Computed values

Crystal  Case  Method  Remark  Initial-state O 1s binding energy relative to the average for oxygen in the defect-free film [eV]  Initial-state oxygen 1s core-electron binding energy minus that of the same atom without the defect [eV]
a-InGaZnO (In:Ga:Zn = 2:2:1)  O atom (bonded to 3 In and 1 Ga; 3.60 Å from the defect) at interstitial H (charge -1; as a hydroxyl; nearest metals Zn at 2.4 Å, In at 2.7 Å, In at 2.8 Å, Ga at 2.9 Å and In at 3.1 Å)  r2SCAN meta-GGA  not checked against measurements; a learned potential made the glass; metals trap two of the electrons, and in HSE06 such forms are almost never as stable as charge +1; without the cell's charged background, about 0.2 eV higher per unit of positive charge; with the core hole its sign may differ  0.47  0.01
indium zinc oxide (amorphous, 1 In per 2 Zn)  O atom (bonded to 1 In and 3 Zn; 3.19 Å from the defect) at an O vacancy holding one H (charge +1; as H on metal; the missing O was bonded to 2 In and 2 Zn; nearest metals Zn at 1.9 Å, In at 2.1 Å, In at 2.3 Å, Zn at 2.9 Å and Zn at 3.5 Å)  r2SCAN meta-GGA  not checked against measurements; a learned potential made the glass; without the cell's charged background, about 0.2 eV higher per unit of positive charge; with the core hole its sign may differ  0.61  0.07
a-InGaZnO (In:Ga:Zn = 3:2:1)  O atom (bonded to 2 In and 1 Ga; 3.32 Å from the defect) at an O vacancy holding one H (charge -1; as H on metal; the missing O was bonded to 3 In and 1 Ga; nearest metals Ga at 2.0 Å, In at 2.3 Å, In at 2.3 Å, In at 2.8 Å and Zn at 3.5 Å)  r2SCAN meta-GGA  not checked against measurements; a learned potential made the glass; it may ionize in a larger cell; metals trap two of the electrons, and in HSE06 such forms are almost never as stable as charge +1; includes a lasting rearrangement of the glass; without the cell's charged background, about 0.2 eV higher per unit of positive charge; with the core hole its sign may differ  -0.20  0.14
amorphous In-Ga-Zn oxide (In:Ga:Zn = 2:1:2)  O atom (bonded to 1 In and 2 Ga; 2.62 Å from the defect) at interstitial H (charge -1; as H on metal; nearest metals Ga at 1.7 Å, Ga at 1.8 Å, In at 2.7 Å, Zn at 3.0 Å and Ga at 3.3 Å)  r2SCAN meta-GGA  not checked against measurements; a learned potential made the glass; usually not the lowest form at this charge; without the cell's charged background, about 0.2 eV higher per unit of positive charge; with the core hole its sign may differ  -0.62  -0.13
amorphous In-Ga-Zn oxide (In:Ga:Zn = 5:1:3)  O atom (bonded to 2 In and 2 Zn; 2.49 Å from the defect) at an O vacancy (charge +2; the missing O was bonded to 2 In and 2 Zn; nearest metals In at 2.4 Å, Zn at 2.5 Å, Zn at 2.5 Å, In at 2.7 Å and Zn at 3.0 Å)  r2SCAN meta-GGA  not checked against measurements; a learned potential made the glass; without the cell's charged background, about 0.2 eV higher per unit of positive charge; with the core hole its sign may differ  0.68  0.73
amorphous In-Ga-Zn oxide (In:Ga:Zn = 1:3:6)  O atom (bonded to 1 Ga and 2 Zn; 3.61 Å from the defect) at interstitial H (charge +1; as a hydroxyl; nearest metals Zn at 2.4 Å, Zn at 2.5 Å, Zn at 2.5 Å, Zn at 2.6 Å and Ga at 2.8 Å)  r2SCAN meta-GGA  not checked against measurements; a learned potential made the glass; without the cell's charged background, about 0.2 eV higher per unit of positive charge; with the core hole its sign may differ  -0.21  0.04
am-InGaZnO4  O atom (bonded to 4 In; to 3 In without the defect; 3.19 Å from the defect) at interstitial H (charge -1; as a hydroxyl; nearest metals Ga at 2.4 Å, In at 2.5 Å, In at 2.7 Å, In at 2.9 Å and In at 3.1 Å)  r2SCAN meta-GGA  not checked against measurements; a learned potential made the glass; metals trap two of the electrons, and in HSE06 such forms are almost never as stable as charge +1; includes a lasting rearrangement of the glass; without the cell's charged background, about 0.2 eV higher per unit of positive charge; with the core hole its sign may differ  -0.18  0.03
a-InGaZnO (In:Ga:Zn = 1:1:2)  O atom (bonded to 2 In, 1 Ga and 1 Zn; 3.17 Å from the defect) at an O vacancy holding one H (charge +1; as H on metal; the missing O was bonded to 2 In and 2 Zn; nearest metals In at 1.9 Å, Zn at 2.5 Å, In at 2.6 Å, Zn at 3.0 Å and Zn at 3.4 Å)  r2SCAN meta-GGA  not checked against measurements; a learned potential made the glass; without the cell's charged background, about 0.2 eV higher per unit of positive charge; with the core hole its sign may differ  0.48  -0.06